Simulation summary

Q: What does r2SCAN ΔSCF on r2SCAN+rVV10 geometries give for a C atom (in C2H6In; bonded to 3 H and In; one of 2 alike) of the adsorbed product of the step InMe3 → InMe2* + Me* on clean Co(0001) (surface coverage 1.19 nm⁻²) (remark: not checked against measurements; the product may have lower forms)?
A: The ΔBE(C 1s) vs. C bonded to 3 H and In in InMe3(g) (adsorbate-free surface work function added) is -1.38 eV, the initial-state part of the C 1s shift (relative to C bonded to 3 H and In in gaseous InMe3, after adding the adsorbate-free surface's work function) is 0.81 eV and the final-state (screening) part of the C 1s shift (relative to C bonded to 3 H and In in gaseous InMe3, after adding the adsorbate-free surface's work function) is -2.19 eV.

Task: estimate the RPBE//rev-vdW-DF2 result for Al(C2H5)2Cl adsorbed on the Al/Sc-terminated Al3Sc(111) surface (remark: the same calculation in rev-vdW-DF2 missed its lab check on binding energies).
Answer: harmonic Gibbs free energy of adsorption at 10 Pa and 200 °C 0.80 eV, harmonic Gibbs free energy of adsorption at 10 Pa and 300 °C 1.07 eV and harmonic Gibbs free energy of adsorption at 10 Pa and 400 °C 1.34 eV

Task: estimate the r2SCAN result for a Ga atom (neighbours O at 1.83, 1.90, 2.12 and 2.23 Å; H at 1.58 Å; nearest metal Ga at 2.86 Å; 1.58 Å from the defect) at an O vacancy holding one H (charge +1; as H on metal; the missing O was bonded to 3 Ga; nearest metals Ga at 2.0 Å, Ga at 2.1 Å, Ga at 2.2 Å, In at 3.5 Å and In at 3.7 Å) in amorphous InGaO_x (In/Ga = 1/5) (remark: not checked against measurements; a learned potential made the glass; without the cell's charged background, about 0.2 eV higher per unit of positive charge; with the core hole its sign may differ).
Answer: initial-state chemical shift of the Ga 1s binding energy from its mean in the defect-free film 0.34 eV and Ga 1s binding energy shift in the initial-state approximation, relative to the same atom without the defect 0.03 eV

Task: estimate the r2SCAN on HSE06 geometries result for Zr on Hf's site next to a vacancy of O in HfO2 (space group Pca21) (charge +1, spin 1/2, on the O site with 3 Hf at a mean 2.10 Å, about C1 symmetry) (remark: the electron may be partly the host's own).
Answer: spin population summed over all Hf atoms 0.35 electrons, spin population summed over all O atoms 0.37 electrons and spin population summed over all Zr atoms 0.28 electrons

Q: What does LAK ΔSCF on r2SCAN geometries give for a Ga atom (neighbours O at 1.82, 1.86, 1.88 and 1.88 Å; nearest metal Ga at 2.98 Å) in amorphous InGaO_x (In/Ga = 1/2) (quenched structure 5, no defects) (remark: not checked against measurements; a learned potential made the glass)?
A: The XPS chemical shift ΔEb of the Ga 2p level relative to its mean in the defect-free film is -0.09 eV.

Q: What does rev-vdW-DF2//r2SCAN+rVV10 give for MeOH adsorbed on α-cristobalite SiO2(101) with 4.9 OCH3 per nm² (coverage 0.61 per nm², intact) (remark: not checked against measurements; distant slab atoms move, so it may depend on the cell's size)?
A: The adsorption energy (negative if bound) is -0.40 eV.

Task: estimate the PBEsol ΔSCF on r2SCAN+rVV10 geometries result for a surface N atom (bonded to H and 3 Ta, and to Hf of the adsorbate; 0.1 Å above the adsorbate-free surface's top heavy atom; one of 2 alike) beside the adsorbed product of the step N-H* + Hf(NMe2)4 → N-Hf(NMe2)3* + HNMe2 on θ-TaN(0001), with a full layer of NH in the places of the next N (surface coverage 1.12 nm⁻²) (remark: its lab check passed, but had no case like this; an idealized termination; the program warned about the relaxation's electronic state; the slab is probably too thin, so it may be 0.4 eV off; the product may have lower forms).
Answer: EB(N 1s) (EF = 0, calibrated to one experimental line) 397.10 eV and N 1s chemical shift referenced to the substrate's own N 1s line -1.12 eV

Q: What does PBEsol at r2SCAN's lattice give for B on Ga's site next to interstitial Ga in wurtzite GaN (space group P63mc) (charge 0, Cs symmetry, local vibrational mode: the 2nd highest of 4, mostly of atoms other than the defect's B)?
A: The vibrational frequency in the harmonic approximation is 762 cm-1.

Q: What does r2SCAN give for a Zn atom (bonded to 5 O; 2.28 Å from the defect) at an O vacancy (charge +2; the missing O was bonded to 1 In, 1 Ga and 2 Zn; nearest metals Ga at 2.3 Å, Zn at 2.3 Å, Zn at 2.5 Å, In at 2.6 Å and Zn at 3.1 Å) in a-In–Ga–Zn–O with cation ratio In:Ga:Zn = 3:2:1 (remark: such values missed their lab check; a learned potential made the glass)?
A: The ⁶⁷Zn NMR quadrupolar coupling parameter C_Q is 21.0 MHz and the asymmetry parameter η of the electric field gradient tensor is 0.36.

Q: What does PBEsol on HSE06 geometries give for the Cl_O–Hf_Zr pair in monoclinic zirconium dioxide (charge 0, spin 1/2, on the O site with 3 Zr at a mean 2.09 Å, about C1 symmetry, nucleus: Zr with 7 O at 2.06 to 2.30 Å, 3.3 Å from the atom with the most spin) (remark: hardly checked against measurements for such a metal; much of the isotropic part may be the PAW potential's error; the isotropic part is numerically unsure by about 3 MHz; the orbital term is left out, and may be large; the isotropic part lacks core polarization)?
A: The isotropic ⁹¹Zr HFCC is 3.75 MHz.

Q: What does r2SCAN+rVV10 give for a single W adatom on a coherently strained Pt bilayer on a substrate of Ru(0001) (remark: this method missed its lab check on metal adatoms; the adatom is metastable, as it's lower once it enters or rearranges the surface; the added element's arrangement is assumed)?
A: The adsorption energy relative to the free atom (negative = bound) is -5.674 eV.

Task: estimate the HSE06 on r2SCAN geometries result for a Ga atom (neighbours O at 1.86, 1.93, 1.94, 2.04 and 2.26 Å; H at 1.85 Å; nearest metal Zn at 2.84 Å; 1.85 Å from the defect) at an O vacancy holding one H (charge 0; as H on metal; the missing O was bonded to 2 Ga; nearest metals Ga at 1.7 Å, Ga at 2.1 Å, Ga at 2.7 Å, Zn at 2.8 Å and Zn at 3.1 Å) in a-In–Ga–Zn–O with cation ratio In:Ga:Zn = 1:4:1 (remark: not checked against measurements; a learned potential made the glass; it may ionize in a larger cell; this method's Ga and In couplings were 30 to 70% too small in two measured radicals; the isotropic part lacks core polarization; this form is never the stable one in HSE06).
Answer: isotropic ⁶⁹Ga hyperfine interaction A_iso 299 MHz, ⁶⁹Ga principal hyperfine coupling (smallest in magnitude) 283 MHz, intermediate-magnitude principal value of the ⁶⁹Ga hyperfine tensor 285 MHz and ⁶⁹Ga HFC tensor principal value of greatest magnitude 331 MHz

Task: estimate the HSE06 result for N on O's site near the interface of amorphous SiO2 on amorphous InGaZnO4 (1.3 Å into the amorphous InGaZnO4 from interface 1, at a site bonded to 1 Ga + 2 In) (remark: one site in one model; a metastable level; the glass itself may hold the carrier; includes a wider rearrangement of the stack; not converged with the cell's size; this method missed its lab check; includes rebonding).
Answer: E − EV of amorphous InGaZnO4 for the vertical +1 → +2 transition -0.13 eV, Franck-Condon relaxation energy in charge state +2 after the vertical transition from +1 2.08 eV and mass-weighted displacement ΔQ between charge states +2 and +1 30.0 amu^½ Å

Task: estimate the HSE06 result for Cu_Si in 3C-silicon carbide (total magnetic moment 3 μB for q = 0 and 2 μB for q = -1) (remark: the spin is unsure; the carrier changes its orbital on the way; such barriers missed their lab check, and real ones can be far lower).
Answer: electron capture barrier from Marcus theory (initial charge state 0) 0.34 eV and Eb (Marcus), hole capture, q = -1 1.14 eV

Q: What does RPBE//rev-vdW-DF2 give for the step Al(CH3)3Cl* → Al(CH3)2Cl* + CH3* on the (001) surface of η2-CuAl (b < c < a) with Al/Cu termination (remark: this method puts whole depositions too far uphill)?
A: The reaction energy with each species adsorbed separately is -0.62 eV.

Task: estimate the RPBE on rescaled rev-vdW-DF2 geometries result for subsurface interstitial O under the Si/Ti-terminated Ti5Si3(0001) surface (2.1 O atoms/nm², most stable site 2.15 to 4.3 Å deep) (remark: the same calculation in rev-vdW-DF2 missed its lab check on pure metals).
Answer: absorption energy (O referenced to gas-phase H2O − H2, negative = exothermic) -2.70 eV and relative energy vs. surface O 0.00 eV

Q: What does PBEsol give for Ta self-diffusion along the Σ7 (321)[-111] symmetric tilt grain boundary in bcc Ta (remark: the same calculation in r2SCAN missed its lab check; metastable, as the host can rebuild around the defect)?
A: The energy barrier for migration of tantalum self-interstitials parallel to [-111] is 0.51 eV.

Q: What does harmonic transition-state theory on optB88-vdW//rev-vdW-DF2 give for the reaction SiHCl3* → SiHCl2* + Cl* on Ni/Si-terminated NiSi(111) precovered with 7.8 Ni per nm² (1.16 nm² cell) (remark: the same calculation in rev-vdW-DF2 missed its lab check on clean surfaces' barriers; an adsorbed state may be short-lived; only an estimate, as no saddle converged)?
A: The log10 of the backward rate constant in site⁻¹ s⁻¹ at 300 °C and unit coverages is 0.6.

Q: What does optB86b-vdW on r2SCAN geometries give for interstitial tin (Sn_i) diffusion in dinickel silicide (space group Pnma) (lattice parameters b < a < c) (remark: not checked against measurements; the whole cell distorts, so it may depend on the cell's size)?
A: The activation energy for migration in the [010] direction is 1.86 eV, the migration energy in the (001) plane is 1.99 eV, the Em (3D) is 2.15 eV and the dissolution energy of Sn at the rate-limiting saddle point (reference: bulk tin) is 6.77 eV.

Task: estimate the HSE06 on r2SCAN geometries result for a Ga atom (bonded to 5 O; 3.53 Å from the defect) at an O vacancy holding one H (charge -1; as H on metal; the missing O was bonded to 3 In and 1 Ga; nearest metals Ga at 1.7 Å, In at 2.0 Å, In at 2.4 Å, In at 2.7 Å and In at 2.9 Å) in amorphous In-Ga oxide (In:Ga = 1:1) (remark: such values missed their lab check; a learned potential made the glass; the structure isn't a minimum in HSE06; it may ionize in a larger cell; metals trap two of the electrons, and in HSE06 such forms are almost never as stable as charge +1).
Answer: ⁷¹Ga NMR quadrupolar coupling parameter C_Q -20.9 MHz

Task: estimate the r2SCAN+rVV10 result for SiMe3(NMe2) adsorbed on β-Si3N4(0001) with 6.0 Cl and 6.0 NH per nm² (coverage 0.67 per nm², intact).
Answer: smallest interatomic distance between non-bonded adsorbate N and surface Cl atoms 3.10 Å

Q: What does harmonic transition-state theory on optB88-vdW//rev-vdW-DF2 give for the dissociation of Al(CH3)3* into Al(CH3)2* and CH3* on the Al-terminated Al3Ta(110) slab precovered by N(CH3)2 at 3.6 per nm² (A = 1.4 nm²) (remark: the same calculation in rev-vdW-DF2 missed its lab check on clean surfaces' barriers; the saddle has no imaginary mode on a rigid slab; the layer rearranges into a higher form than its reference, and a lower one may exist; the barrier may be too low, as DFT didn't follow the whole path; the saddle is mainly another motion than the bond's breaking)?
A: The common logarithm of the reaction probability per surface collision from the gas phase at 300 °C, layer blocking not included is -8.6.

Q: What does LC-ωPBE-D3(BJ)/SMD//B3LYP-D4 give for Ge–Ge bond rupture on HF2⁻ attack in aqueous medium (germanium represented by the cluster GeH2(GeH3)–GeH3) (1 M etchant, +4 explicit H2O, direct reaction, no adduct formed) (remark: this method missed its lab check; rough, as its top isn't a saddle; ωB97M-V's barriers for Ge and SiGe are far above those from measured etch rates)?
A: The ΔG‡ at 25 °C (maximum rise in G from the reactants or any prior minimum) is 161.3 kJ/mol and the log10 of the reaction rate per bond in 1/s from the Eyring equation at 25 °C with 1 M etchant is -15.5.

Q: What does r2SCAN with HSE06 band edges give for Re_Ti in rutile titanium dioxide (space group P4_2/mnm) (remark: spin-orbit coupling matters here, and is left out; less sure for a partly filled d or f shell; the host's gap is unsure)?
A: The (3+/2+) triple donor level above the valence band is 1.92 eV and the (3+/2+) triple donor level below the conduction band is 1.46 eV.

Task: estimate the binary-encounter-Bethe (BEB) theory on G0W0 levels//ωB97X-D3(BJ) result for gaseous AlF2 (name: aluminium difluoride) (remark: not checked against measurements).
Answer: Maxwellian electron-impact ionization rate coefficient at Te = 2 eV 9.2e-17 m³/s, Maxwellian electron-impact ionization rate coefficient at Te = 3 eV 7.4e-16 m³/s, Maxwellian electron-impact ionization rate coefficient at Te = 5 eV 5e-15 m³/s and Maxwellian electron-impact ionization rate coefficient at Te = 10 eV 2.9e-14 m³/s

Task: estimate the ωB97M-V//ωB97X-D3(BJ) result for the gas-phase dissociation Co(vtms)(CO)2(NO)⁻ → Co(vtms)(CO)(NO)⁻ + CO (vtms: vinyltrimethylsilane) (remark: not checked against measurements; the double hybrid and the other functionals disagree; spin-contaminated).
Answer: fragmentation energy at 0 K 0.87 eV

Q: What does DD-PBE0 + transition-state theory with r2SCAN prefactors give for interstitial H in amorphous In-Ga-Sn-Zn oxide (In:Ga:Sn:Zn = 2:1:1:2) (mean over samples) (remark: a learned potential made the glass; the activation energy is too high, to judge by measurements on In-Ga-Zn oxides)?
A: The log10 of the defect diffusion coefficient in cm²/s for charge state +1 at 100 °C is -18.7, the log10 of the defect diffusion coefficient in cm²/s for charge state +1 at 200 °C is -15.0, the log10 of the defect diffusion coefficient in cm²/s for charge state +1 at 300 °C is -12.6 and the log10 of the defect diffusion coefficient in cm²/s for charge state +1 at 400 °C is -10.9.

Q: What does r2SCAN give for NbAl3 (space group I4/mmm) (D022 structure, in shear on (010) along [100], other stresses relaxed)?
A: The length of the most stretched Al–Al bond at 0% shear strain is 2.710 Å, the length of the most stretched Al–Al bond at 1.4% shear strain is 2.729 Å, the length of the most stretched Al–Al bond at 3.5% shear strain is 2.760 Å, the length of the most stretched Al–Al bond at 7% shear strain is 2.815 Å, the length of the most stretched Al–Al bond at 10.5% shear strain is 2.874 Å and the length of the most stretched Al–Al bond at 14% shear strain is 2.938 Å.

Q: What does HSE06 give for Mn on Mg's site in MgO (space group Fm-3m) (net spin 4 μB at charge +1 and 5 μB at charge 0)?
A: The mass-weighted displacement ΔQ between charge states +1 and 0 is 1.64 amu^½ Å and the maximum atomic displacement between charge states +1 and 0 is 0.18 Å.

Q: What does r2SCAN give for a Ga atom (bonded to 4 O; 3.79 Å from the defect) at an O vacancy (charge 0; the missing O was bonded to 2 Ga and 1 Zn; nearest metals Zn at 1.6 Å, Ga at 1.7 Å, Ga at 1.7 Å, Ga at 3.2 Å and Ga at 3.7 Å) in amorphous GaZnO_x (Ga/Zn = 5/1) (remark: not checked against measurements; a learned potential made the glass; with the core hole its sign may differ)?
A: The initial-state chemical shift of the Ga 1s binding energy from its mean in the defect-free film is 0.26 eV and the Ga 1s binding energy shift in the initial-state approximation, relative to the same atom without the defect is 0.03 eV.

Task: estimate the RPBE//rev-vdW-DF2 result for the reaction MoO2Br2* → MoO2Br* + Br* on Si-terminated Mo3Si(110) precovered with 7.4 Cl per nm² (1.35 nm² cell) (remark: the layer rearranges into a higher form than its reference, and a lower one may exist; the barrier may be far too high, as the top wasn't joined to the reactant; no saddle, as the path falls straight to the products).
Answer: peak energy of the proposed reaction pathway with respect to the adsorbed reactant 1.89 eV and highest energy on the proposed pathway, relative to the vapor-phase reactant 1.95 eV

Q: What does HSE06 on r2SCAN geometries give for an O atom (bonded to 2 In and 2 Zn; 3.70 Å from the defect) at an O vacancy (charge +2; the missing O was bonded to 1 In and 2 Zn; nearest metals Zn at 2.0 Å, In at 2.2 Å, Zn at 2.4 Å, Ga at 2.7 Å and Ga at 2.7 Å) in InGaZnO4 in the amorphous state (remark: such values missed their lab check; a learned potential made the glass)?
A: The ¹⁷O NMR quadrupolar coupling parameter C_Q is 4.17 MHz.